Calculated properties

* AgAuMn (#107): rMS-RPBEl magnetic moment per atom 1.38 Bohr magnetons per atom
* GaGdRh (#189), on the lattice of LaRhGa: BEEF-vdW magnetic moment per atom 2.36 Bohr magnetons per atom
* L12 Fe$_{3}$Ga, -1% uniaxial strain along [110]: LDA magnetic moment per atom 1.69 Bohr magnetons per atom
* F$_{6}$SrV (#166): BLYP magnetic moment per atom 0.12 Bohr magnetons per atom